Computed values

Crystal & Symmetry & Case & Method & Remark & Result \\
\hline
hexagonal Al$_{2}$Ni$_{4}$ZrY & #187 & - & PET-OMat-S (machine-learned potential) & without LO-TO splitting & highest-frequency Γ mode without LO–TO splitting 340 cm-1 \\
orthorhombic Cu$_{3}$Au & #47 & - & SCAN & - & density of electronic states g(E) within roughly 0.2 eV on either side of the Fermi level 0.277 states/eV per atom; mean magnitude of the group velocity on the Fermi surface 9.747 10⁵ m/s \\
NaAg2InCl6 & R3 & -3% biaxial strain in the (0001) plane & PBEsol & - & static dielectric constant 8.5 \\
trigonal BeBaAsH & #156 & - & LDA & - & calculated energy gap 1.32 eV \\